crystal & symmetry & system & method & remark & result \\
\hline
monoclinic hafnia & P21/c & Nb_Hf–Sn_Hf, lowest-energy configuration for each charge state & r²SCAN & not checked against measurements & relaxation volume of the defect with charge +1, electron chemical potential at the VBM -2.7 Å^3; relaxation volume (charge state +1, electron reservoir at the CBM) -1.8 Å^3; strain derivative of the defect formation energy, dE_f/dε, for biaxial tension in the (001) plane, q = +1, E_F at the VBM 124 meV/%; strain sensitivity of the charged-state formation energy at the VBM, q = +1, uniaxial tensile stress along [100], signed per unit tensile strain 58 meV/% \\
baddeleyite (zirconium dioxide) & - & C_O–Y_Zr, lowest-energy configuration for each charge state & HSE & not checked against measurements & relaxation volume of the defect with charge +3, electron chemical potential at the VBM 13.8 Å^3; relaxation volume (charge state +3, electron reservoir at the CBM) 12.0 Å^3; strain derivative of the defect formation energy, dE_f/dε, for biaxial tension in the (001) plane, q = +3, E_F at the VBM -72 meV/%; strain sensitivity of the charged-state formation energy at the VBM, q = +3, uniaxial tensile stress along [100], signed per unit tensile strain -66 meV/% \\
4H-silicon carbide & - & complex of a C-on-Si antisite and a substitutional vanadium impurity at the Si site, lowest-energy configuration for each charge state & DD-r2SCAN & not checked against measurements & relaxation volume of the defect with charge -1, electron chemical potential at the VBM -3.8 Å^3; relaxation volume (charge state -1, electron reservoir at the CBM) -4.2 Å^3; strain derivative of the defect formation energy, dE_f/dε, for biaxial tension in the (001) plane, q = -1, E_F at the VBM 94 meV/%; strain derivative of the defect formation energy for uniaxial stress along [100] (tensile strain positive), charge state -1, E_F at the VBM, minimum over defect orientations 11 meV/%; max. dE_f/dε over orientations (uniaxial stress ∥ [100], tensile ε > 0, q = -1, E_F = E_VBM) 54 meV/% \\
diamond-cubic Ge & Fd-3m & In on Ge's site next to interstitial F, in its lowest form at each charge & r²SCAN & the pair may not be bound & relaxation volume of the defect with charge -2, electron chemical potential at the VBM 19.5 Å^3; relaxation volume (charge state -2, electron reservoir at the CBM) 4.5 Å^3; strain derivative of the defect formation energy, dE_f/dε, for biaxial tension in the (001) plane, q = -2, E_F at the VBM -113 meV/%; strain derivative of the defect formation energy for uniaxial stress along [110] (tensile strain positive), charge state -2, E_F at the VBM, minimum over defect orientations -62 meV/%; max. dE_f/dε over orientations (uniaxial stress ∥ [110], tensile ε > 0, q = -2, E_F = E_VBM) -49 meV/% \\